DFT results

the conversion of adsorbed CH₃CH₂OH to adsorbed CH₃CHOH plus adsorbed hydrogen on Ir(111) covered beforehand by 1.9 hfac per nm² (1.61 nm² cell, hfac: hexafluoroacetylacetonate) was studied in harmonic transition-state theory on RPBE//rev-vdW-DF2 (remark: the barrier may be too high, as the path starts above the reactants' lowest state; the reactant is unbound in this method, so this means little), where its lg(k_fwd/s⁻¹) at 200 °C equals 6.6, its lg(k_fwd/s⁻¹) at 300 °C equals 7.8 and its lg(k_fwd/s⁻¹) at 400 °C equals 8.6.
Within harmonic transition-state theory on rev-vdW-DF2, the reaction Co(tmeda)Cl2* → Co(CH3N(CH3)CH2CHN(CH3)CH3)Cl2* + H* on Si-terminated CoSi2(111) precovered with 6.1 I per nm² (1.49 nm² cell, tmeda: tetramethylethylenediamine) (remark: this method missed its lab check on clean surfaces' barriers; an adsorbed state may be short-lived; the barrier may be too high, as the path starts above the reactants' lowest state; the layer rearranges into a higher form than its reference, and a lower one may exist; the search may have missed a lower arrangement of the layer; may be too fast, as any rise to the separated fragments isn't counted) is found to have a lg(k_fwd/s⁻¹) at 200 °C of -9.7, a lg(k_fwd/s⁻¹) at 300 °C of -5.7 and a lg(k_fwd/s⁻¹) at 400 °C of -2.8.
Within harmonic transition-state theory on rev-vdW-DF2, H elimination from AlH₃(N(CH₃)₃)* on Rh(111) precovered by 11.9 Al/nm², yielding AlH₂(N(CH₃)₃)* + H* (1.01 nm² cell) (remark: this method missed its lab check on clean surfaces' barriers; the barrier may be too high, as the path starts above the reactants' lowest state; the surface itself rearranges; the layer rearranges into a higher form than its reference, and a lower one may exist; the search may have missed a lower arrangement of the layer; may be too fast, as any rise to the separated fragments isn't counted) is found to have a lg(k_fwd/s⁻¹) at 200 °C of 6.6, a lg(k_fwd/s⁻¹) at 300 °C of 7.7, a lg(k_fwd/s⁻¹) at 400 °C of 8.5 and a log10 of the reactive sticking coefficient at 300 °C of 0.0.
Within harmonic transition-state theory on RPBE//rev-vdW-DF2, the dissociation of adsorbed (CH₃)₃CNH₂ to adsorbed (CH₃)₃CNH and H on Mo(110) with 2.3 preadsorbed acetylacetonate ligands per nm² (1.75 nm² cell, acac: acetylacetonate) (remark: the layer has a lower arrangement that the search missed; the barrier may be too high, as the path starts above the reactants' lowest state; may be too fast, as any rise to the separated fragments isn't counted; the reactant is unbound in this method, so this means little) is found to have a lg(k_fwd/s⁻¹) at 200 °C of -0.3, a lg(k_fwd/s⁻¹) at 300 °C of 2.1 and a lg(k_fwd/s⁻¹) at 400 °C of 3.7.